Calculated properties

compound; space group; system; method; result
rhombohedral Bi1 In2 P1; R3m, rhombohedral; uniaxial strain ε = -2.4% along [11-20]; PBE; "density of states within about 0.2 eV of the Fermi level 0.153 states/eV per atom; mean Fermi velocity 3.971 10⁵ m/s"
trigonal C3 Si2 Sn1; P3m1, trigonal; -; r2SCAN; density of states within about 0.2 eV of the Fermi level 0.144 states/eV per atom